crystal; symmetry; case; method; result
Ba2Ta2O7; C2/m; -; HSE06; "lattice parameter a 7.929 Å; b 10.59 Å; lattice parameter c 5.509 Å"
V6RhGa; Pm-3; Au substituting for Rh, 1 in 4; r²SCAN; "lattice parameter a 4.760 Å; ⟨d⟩ from the doped site to its 12 NNs 2.698 Å; change in average atomic volume 0.892 %"
GaAl6P4As3; Imm2; Si on the P site (site 2 of 2), site fraction 1/8; r²SCAN; "lattice parameter a 3.952 Å; b 27.72 Å; lattice parameter c 5.550 Å; ⟨d⟩ from the doped site to its 4 NNs 2.431 Å; change in average atomic volume 1.015 %"
orthorhombic SiSe2; -; Li on the Si site, site fraction 1/12; r2SCAN+D3(BJ); "lattice parameter a 5.538 Å; b 10.19 Å; lattice parameter c 5.855 Å; ⟨d⟩ from the doped site to its 4 NNs 2.523 Å; change in average atomic volume -1.761 %"
chalcopyrite MgSiP2; -; Ir on the Si site, site fraction 1/10; r²SCAN; "lattice parameter a 5.722 Å; lattice parameter c 10.18 Å; ⟨d⟩ from the doped site to its 4 NNs 2.270 Å; change in average atomic volume 0.285 %"
CaAgGe2; Pnma; -; r²SCAN; "lattice parameter a 6.958 Å; b 4.385 Å; lattice parameter c 11.20 Å; theoretical density 5.702 g/cm^3; mean nearest-neighbour distance 2.670 Å; shortest interatomic contact 2.465 Å"
Ti4Ru5Al; P4/mmm; -; r²SCAN; "lattice parameter a 3.056 Å; lattice parameter c 15.21 Å; theoretical density 8.463 g/cm^3; mean nearest-neighbour distance 2.621 Å; shortest interatomic contact 2.598 Å"
Ca2Zn7In; P-4m2; Ni on the Zn site (site 3 of 5), doped with 7.14% nickel; r²SCAN; "lattice parameter a 4.174 Å; lattice parameter c 10.97 Å; ⟨d⟩ from the doped site to its 4 NNs 2.491 Å; change in average atomic volume -1.852 %"